Calculated properties

HSE06 on r2SCAN+rVV10 geometries predicts that La in place of Hf paired with a vacancy of O at the head-to-tail 90° domain wall on (011) in polar orthorhombic (Pca21) HfO2 (a twin that exchanges b and c, by the operation (a,c,b), charge +1, defect at (0.5, 0, 0.5) and (0.25, -0.25, 0.75) of the non-polar parent's cell, 3-fold O site, one defect per 74 Å² of wall) (remark: not checked against measurements; the periodic cell distorts the wall's potential step; the wall slides freely from some places; uncorrected for its images' field, which can attract the wall) has a binding energy to the wall (positive if they attract) of 0.847 eV.
r2SCAN on r2SCAN+rVV10 geometries predicts that oxygen substituting for nitrogen at the 180-degree domain wall on (213̄0) in wurtzite AlN (defect of charge +1, one per 81 Å² of domain wall, -2% biaxial strain at right angles to the polar axis, IDB* advancing by moving its pre-existing kinks (one every 2½ cells)) (remark: not checked against measurements; uncorrected for its images' field, which can attract the wall) has a binding energy to the wall (positive if they attract) of 0.161 eV and a size of its energy difference between the two domains of 0.000 eV.